1. LaMnOSe2 in C2/m: DFT (r2SCAN) net magnetic moment 0.80 μB/atom
2. CuMnGeS4 in Imma: DFT (r2SCAN) net magnetic moment 0.49 μB/atom
3. W2NCl8 in P-1: r2SCAN+U+rVV10 net magnetic moment 0.09 μB/atom
4. Sr2PtN2 in I4/mmm: DFT (r2SCAN) net magnetic moment 0.00 μB/atom
5. K2VO(P2O7) in P4bm: r2SCAN+U net magnetic moment 0.00 μB/atom
6. pyrochlore Lu2Ru2O7: DFT (r2SCAN) net magnetic moment 0.00 μB/atom
7. NiRh2F12 in P-1: r2SCAN+U+rVV10 net magnetic moment 0.00 μB/atom
8. Rb2UF6 in Cmcm: r2SCAN+U net magnetic moment 0.22 μB/atom
9. BaMn(PO4)F2 in P21/c: r2SCAN+U net magnetic moment 0.00 μB/atom
10. MnInAlTe4 in I-4: r2SCAN+rVV10 net magnetic moment 0.00 μB/atom
11. AgCo(SO4)2 in C2/m: r2SCAN+U net magnetic moment 0.00 μB/atom
12. CuSeO4 in Pnma: DFT (r2SCAN) net magnetic moment 0.00 μB/atom